Calculated properties

SnO (P4/nmm)
functional: HSE06
calculated monolayer band gap: 3.99 eV

SrAg2IrBr8 (#10)
functional: r2SCAN+rVV10
calculated monolayer band gap: 0.00 eV

NiPd3Se8 (#12)
functional: HSE06
calculated monolayer band gap: 0.90 eV

Mn2TeS6 (#12)
functional: HSE06
calculated monolayer band gap: 0.76 eV